Calculations on a bilayer of α-In2Se3-type Al2Se3 (fourfold side down) in AbBcA CaAbC stacking (stacking written from the bottom layer up, anion sites capitalized) with rev-vdW-DF2 (remark: not checked against measurements; rough, as the gap is nearly or fully closed; sensitive to the choice of valence shells) yield an energy relative to AbBcA BcCaB stacking of 6.56 meV per unit cell and an interlayer spacing between the facing atomic planes of 3.286 Å.